## Si diffusion along the Σ7 (321)[-111] symmetric tilt grain boundary in bcc W
DFT-PBEsol results
remark: the same calculation in r2SCAN missed its lab check
vacancy-mediated migration barrier of substitutional Si on W sites along [-111], as an Si–vacancy pair: 1.99 eV
vacancy-mediated migration barrier of substitutional Si on W sites along [1-45], as an Si–vacancy pair: 3.06 eV
Si interstitial/interstitialcy migration energy, [-111] direction: 0.38 eV
Si interstitial/interstitialcy migration energy, [1-45] direction: 4.05 eV